Computed values

Calculations on Ta₅MoPt₁₀ (space group #71) with PET-OMAD-S (machine-learned potential) yield a Hill-averaged shear modulus G_H of 111.8 GPa, a Young's modulus (Voigt–Reuss–Hill average) of 292.8 GPa, a highest Γ-point phonon frequency of the simulation cell of 221.1 cm⁻¹, a mixing energy relative to Mo₃Pt₅ and Ta₃Pt₅ in the Cmmm structure of -50.04 meV/atom, a Poisson's ratio from the Hill-averaged bulk and shear moduli of 0.309 and a speed of sound (longitudinal, polycrystalline) of 4.529 km/s.
With PBEsol+D3(BJ), we obtain for the (110) LiHTe surface (space group #26) (d_slab = 7.4 Å) an E_vac − E_VBM of 5.1 eV.
With rVV10, we obtain for Hf₃Zr₂Se₁₀ (space group #12) a lowest zone-centre optic mode frequency (negative when imaginary) of 40.39 cm⁻¹.
With DFT (r2SCAN), we obtain for the (100) Mg₂Au₃Ag₄ surface (space group #12) (d_slab = 8.7 Å) an average DOS within approximately ±0.2 eV of the Fermi level of 0.293 states/eV per atom.
With PET-OMAD-S (machine-learned potential), we obtain for Sr substituting for Ba in BaPt2In (space group P63/mmc) (1 in 8) a substitution energy E_sub of 0.0 eV.
With r2SCAN+SOC, we obtain for Ga₂AsSb (space group #4) (remark: doubtful: it includes the strain energy of another functional's geometry) an enthalpy of formation of 0.0 eV atom⁻¹.
With SG4, we obtain for La₄Cs₄Se₃STe₄ (space group #160) a V/N of 38 Å3/atom.
With DFT-PBEsol, we obtain for the (11-20) surface of AgAuPdSn (space group P3m1) (4.6 Å film) a workfunction of 4.7 eV.